crystal  symmetry  method  shear modulus G [GPa]  E [GPa]
GePS  Pnna  r2SCAN meta-GGA  16  39
copper aluminum oxide (CuAlO2)  I-4m2  r2SCAN meta-GGA  31  86
Ge2Ta2O9  R-3c  r2SCAN meta-GGA  123  304
Ti5ON4  P6_3/mmc  r2SCAN meta-GGA  169  423
Sr2BiI  Fd-3m  r2SCAN+rVV10  15  37
ZrTaC2  R-3m  r2SCAN meta-GGA  209  503
Sc5HfTi2N8  P2/m  r2SCAN meta-GGA  184  439
GaSb3O6  P21  r2SCAN+rVV10  24  58
Ag2CdGeSe4  I-4  r2SCAN meta-GGA  13  35
V4CAs3  P63/mmc  GGA-PBEsol  120  298
LaNb4O6  P4/mmm  r2SCAN meta-GGA  115  293
Bi2O2(TeO3)  Cm  r2SCAN meta-GGA  31  78
ZnSeS  P213  r2SCAN meta-GGA  35  90
Nb2O3F3  P-3m1  r2SCAN+rVV10  54  136
Ca4CrTiV2O12  P-1  r2SCAN+U  108  271
NaPrSnSe3  Imm2  r2SCAN+rVV10  23  59